Calculated properties

- F5KTe in P4/nmm: mBJ calculated minimum direct gap minus fundamental gap with the modified Becke–Johnson potential 0.00 eV
- zincblende SZn in F-43m: mBJ calculated minimum direct gap minus fundamental gap with the modified Becke–Johnson potential 0.00 eV
- KLuS2 in R-3m: mBJ calculated minimum direct gap minus fundamental gap with the modified Becke–Johnson potential 0.75 eV
- Rb2TeI6 in Fm-3m: mBJ calculated minimum direct gap minus fundamental gap with the modified Becke–Johnson potential 0.31 eV